DFT results

HSE gives Sn substituting for Ti in MAX-phase Ti₂GaN (1 in 16) a substitution energy E_sub of 4.86 eV. GGA-PBEsol gives neutral antisite Ni on the Cu sublattice in tetragonal Co₂NiCuAl₄ (P4/mmm) (32-atom cell, from the pure elements) a ΔE_f of -0.89 eV.